DFT results

- ordered Mg0.25Zn0.75S (space group P-43m): PET-OMat-S (machine-learned potential) energy of mixing from ZnS and MgS in the F-43m structure 9.726 meV/atom
- ordered Mg0.75Zn0.25S (space group P-43m): r2SCAN energy of mixing from ZnS and MgS in the F-43m structure 10.62 meV/atom